scalar-relativistic r2SCAN gives a single gas-phase pair of neutral Ag and Bi atoms (lowest electronic state identified) a highest occupied orbital eigenvalue ε<sub>H</sub> at 0.4 Å of -3.51 eV, a highest occupied orbital eigenvalue ε<sub>H</sub> at 0.45 Å of -4.71 eV, a highest occupied orbital eigenvalue ε<sub>H</sub> at 0.5 Å of -5.20 eV, a highest occupied orbital eigenvalue ε<sub>H</sub> at 0.6 Å of -2.61 eV, a highest occupied orbital eigenvalue ε<sub>H</sub> at 0.7 Å of -3.95 eV and a highest occupied orbital eigenvalue ε<sub>H</sub> at 0.8 Å of -5.27 eV.
scalar-relativistic r2SCAN gives an isolated pair of neutral O and Sn atoms (lowest electronic state found) a highest occupied orbital eigenvalue ε<sub>H</sub> at 1.1 Å of -3.44 eV, a highest occupied orbital eigenvalue ε<sub>H</sub> at 1.2 Å of -4.49 eV, a highest occupied orbital eigenvalue ε<sub>H</sub> at 1.3 Å of -5.31 eV, a highest occupied orbital eigenvalue ε<sub>H</sub> at 1.4 Å of -5.89 eV, a highest occupied orbital eigenvalue ε<sub>H</sub> at 1.5 Å of -6.27 eV and a highest occupied orbital eigenvalue ε<sub>H</sub> at 1.6 Å of -6.52 eV.
scalar-relativistic r2SCAN predicts that a single gas-phase pair of neutral Ba and Lu atoms (lowest electronic state identified) has a highest occupied orbital eigenvalue ε<sub>H</sub> at 2.6 Å of -2.47 eV and a highest occupied orbital eigenvalue ε<sub>H</sub> at 2.8 Å of -2.49 eV.
scalar-relativistic r2SCAN gives a single gas-phase pair of neutral V and Sr atoms (lowest electronic state identified) a highest occupied orbital eigenvalue ε<sub>H</sub> at 0.25 Å of -3.83 eV, a highest occupied orbital eigenvalue ε<sub>H</sub> at 0.3 Å of -4.61 eV, a highest occupied orbital eigenvalue ε<sub>H</sub> at 0.35 Å of -3.82 eV, a highest occupied orbital eigenvalue ε<sub>H</sub> at 0.4 Å of -4.51 eV, a highest occupied orbital eigenvalue ε<sub>H</sub> at 0.45 Å of -4.27 eV and a highest occupied orbital eigenvalue ε<sub>H</sub> at 0.5 Å of -3.72 eV.
scalar-relativistic r2SCAN predicts that a single gas-phase pair of neutral B and Cr atoms (lowest electronic state identified) has a highest occupied orbital eigenvalue ε<sub>H</sub> at 1.4 Å of -3.72 eV, a highest occupied orbital eigenvalue ε<sub>H</sub> at 1.5 Å of -3.82 eV and a highest occupied orbital eigenvalue ε<sub>H</sub> at 1.6 Å of -4.65 eV.
scalar-relativistic r2SCAN gives a single gas-phase pair of neutral Be and O atoms (lowest electronic state identified) a highest occupied orbital eigenvalue ε<sub>H</sub> at 1.2 Å of -6.58 eV.
scalar-relativistic r2SCAN gives an isolated pair of neutral Cl and K atoms (lowest electronic state found) a highest occupied orbital eigenvalue ε<sub>H</sub> at 1 Å of -2.46 eV, a highest occupied orbital eigenvalue ε<sub>H</sub> at 1.1 Å of -2.76 eV, a highest occupied orbital eigenvalue ε<sub>H</sub> at 1.2 Å of -2.76 eV, a highest occupied orbital eigenvalue ε<sub>H</sub> at 1.3 Å of -2.49 eV, a highest occupied orbital eigenvalue ε<sub>H</sub> at 1.4 Å of -2.65 eV and a highest occupied orbital eigenvalue ε<sub>H</sub> at 1.5 Å of -2.48 eV.
scalar-relativistic r2SCAN predicts that a single gas-phase pair of neutral C and N atoms (lowest electronic state identified) has a highest occupied orbital eigenvalue ε<sub>H</sub> at 0.05 Å of -4.26 eV, a highest occupied orbital eigenvalue ε<sub>H</sub> at 0.07 Å of -5.05 eV, a highest occupied orbital eigenvalue ε<sub>H</sub> at 0.1 Å of -4.85 eV, a highest occupied orbital eigenvalue ε<sub>H</sub> at 0.125 Å of -4.48 eV, a highest occupied orbital eigenvalue ε<sub>H</sub> at 0.15 Å of -3.91 eV and a highest occupied orbital eigenvalue ε<sub>H</sub> at 0.2 Å of -3.26 eV.
scalar-relativistic r2SCAN predicts that an isolated pair of neutral N and Lu atoms (lowest electronic state found) has a highest occupied orbital eigenvalue ε<sub>H</sub> at 0.2 Å of -5.38 eV, a highest occupied orbital eigenvalue ε<sub>H</sub> at 0.25 Å of -5.54 eV, a highest occupied orbital eigenvalue ε<sub>H</sub> at 0.3 Å of -5.60 eV, a highest occupied orbital eigenvalue ε<sub>H</sub> at 0.35 Å of -4.43 eV, a highest occupied orbital eigenvalue ε<sub>H</sub> at 0.4 Å of -3.36 eV and a highest occupied orbital eigenvalue ε<sub>H</sub> at 0.45 Å of -2.67 eV.
scalar-relativistic r2SCAN gives a single gas-phase pair of neutral Mo and Ba atoms (lowest electronic state identified) a highest occupied orbital eigenvalue ε<sub>H</sub> at 0.8 Å of -4.42 eV, a highest occupied orbital eigenvalue ε<sub>H</sub> at 0.9 Å of -4.06 eV, a highest occupied orbital eigenvalue ε<sub>H</sub> at 1 Å of -4.25 eV, a highest occupied orbital eigenvalue ε<sub>H</sub> at 1.1 Å of -5.02 eV, a highest occupied orbital eigenvalue ε<sub>H</sub> at 1.2 Å of -4.56 eV and a highest occupied orbital eigenvalue ε<sub>H</sub> at 1.3 Å of -4.37 eV.
scalar-relativistic r2SCAN gives an isolated pair of neutral Zn and Cd atoms (lowest electronic state found) a highest occupied orbital eigenvalue ε<sub>H</sub> at 2.4 Å of -4.75 eV, a highest occupied orbital eigenvalue ε<sub>H</sub> at 2.6 Å of -4.89 eV, a highest occupied orbital eigenvalue ε<sub>H</sub> at 2.8 Å of -5.04 eV and a highest occupied orbital eigenvalue ε<sub>H</sub> at 3 Å of -5.18 eV.
scalar-relativistic r2SCAN predicts that a single gas-phase pair of neutral Kr and Tl atoms (lowest electronic state identified) has a highest occupied orbital eigenvalue ε<sub>H</sub> at 2.4 Å of -2.59 eV, a highest occupied orbital eigenvalue ε<sub>H</sub> at 2.6 Å of -2.65 eV, a highest occupied orbital eigenvalue ε<sub>H</sub> at 2.8 Å of -2.71 eV, a highest occupied orbital eigenvalue ε<sub>H</sub> at 3 Å of -2.76 eV, a highest occupied orbital eigenvalue ε<sub>H</sub> at 3.25 Å of -2.80 eV and a highest occupied orbital eigenvalue ε<sub>H</sub> at 3.5 Å of -2.84 eV.